| crystal | symmetry | functional | result |
|---|---|---|---|
| calcite-type InBO3 | R-3c | G0W0 from r2SCAN (with r2SCAN's spin-orbit coupling added) | computed G₀W₀+SOC gap difference E$_{g}$(direct) − E$_{g}$(fundamental) 0.48 eV |
| KHTeO3 | P21/c | r2SCAN+rVV10 | magnetic moment 0.00 μB/atom |
| AlSF | P42/mmc | hybrid DFT (HSE06) | HSE06 bulk modulus 124 GPa; modulus of rigidity from HSE06 78 GPa; HSE06 Young's modulus 194 GPa |
| orthorhombic Fe1 S1 Te1 | Pmn2$_{1}$ | DFT (r2SCAN) | magnetic moment 0.00 μB/atom |